DFT results

crystal, symmetry, system, method, remark, result
α-SrCr2O4, -, -, r2SCAN+U, "In frozen waves, with the same functional and other k-points, the mode nearest to the one at 294 cm⁻¹ lies at 282, so that frequency is doubtful; In frozen waves, with the same functional and other k-points, the mode nearest to the one at 295 cm⁻¹ lies at 282, so that frequency is doubtful", per cent change in a-axis length for a unit-cell volume change of 1 per cent 0.36; axial strain εb (%) at a volume strain of 1% 0.34; Δc/c (%) per 1% ΔV/V 0.30
CaNiPt3O8, "R-3m, no. 166", at 600 K, r2SCAN+U, -, κL ∥ a (within one 100 nm grain) 8.9 W/m-K; κL along b in a single 100 nm grain 8.9 W/m-K; lattice thermal conductivity κL of an individual 100 nm crystallite along the c axis 1.4 W/m-K
Cr2(PO4)(P2O7), "C2/c, no. 15", -, r2SCAN+U, -, "O a-axis RMS displacement at 298 K 0.085 Å; root-mean-square displacement of oxygen atoms along b at 298 K 0.093 Å; root mean square atomic displacement (O, ∥ c, 298 K) 0.091 Å"
AgCu2TaS4, "P-42m, no. 111", conduction electrons, r2SCAN with spin–orbit coupling, -, maximum PF/τ at 300 K 12 ×10¹⁰ W/(m K² s); maximum PF/τ at 600 K 24 ×10¹⁰ W/(m K² s); maximum PF/τ at 900 K 29 ×10¹⁰ W/(m K² s)
lithium borohydride monoammoniate, "Pnma, no. 62", -, r2SCAN+rVV10, has imaginary modes, frequency of the most unstable phonon mode -99 cm⁻¹; highest lattice vibrational frequency 3552 cm⁻¹
AgCuIn2Te4, I-42m, -, r2SCAN with spin–orbit coupling, "The undoped crystal's own electrons and holes change the coefficient by 10 μV/K or more up to 10¹⁸ per cm³ at 300 K, up to 10¹⁹ at 600 K and up to 10²⁰ at 900 K, and the second set's often at heavier doping and lower temperature too. Those values, of which some even have their sign reversed, hang on the gap, and on giving electrons and holes the same relaxation time. r2SCAN usually makes a gap too narrow. HSE06 gives these bands a gap of 0.52 eV", intrinsic Seebeck coefficient at 300 K with DOS scattering -128 uV/K; intrinsic Seebeck coefficient at 600 K with DOS scattering -70 uV/K; intrinsic Seebeck coefficient at 900 K with DOS scattering -57 uV/K
magnesium sulphide, "R3m, no. 160", at 600 K, DFT (r2SCAN), -, κL ∥ a (within one 100 nm grain) 9.6 W/m-K; κL along b in a single 100 nm grain 9.6 W/m-K; lattice thermal conductivity κL of an individual 100 nm crystallite along the c axis 7.7 W/m-K
La6Pd13Zn4, "Im-3m, no. 229", -, DFT (r2SCAN), -, intrinsic resistivity at 300 K 43.0 μΩ·cm
Ca2AlMoO6, P21/c, -, hybrid DFT (HSE06), -, optical permittivity ε_opt 4.54; optical index n 2.13; optical birefringence 0.030; sub-bandgap reflectance 0.131; αe 14.1 Å³ per formula unit
K3AlO3, C2/m, -, DFT (r2SCAN), -, first-neighbor distance r(Al–O) 1.75 Å; first-neighbor distance r(K–O) 2.55 Å
CuPtRhS4, "Imma, no. 74", -, DFT (r2SCAN), -, highest lattice vibrational frequency 389 cm⁻¹; mean vibrational frequency 246 cm⁻¹; Debye temperature from the mean phonon frequency 473 K; largest phonon DOS gap 28 cm⁻¹; E_ZPE 45.8 meV per atom; specific heat capacity at constant volume cV (T = 298 K) 0.313 kJ/(kg K)
Zn3ScAlO6, "R3m, no. 160", -, DFT (r2SCAN), signs depend on the cell's orientation, SHG coefficient d31 0.94 pm/V; SHG coefficient d22 0.13 pm/V; SHG coefficient d33 0.02 pm/V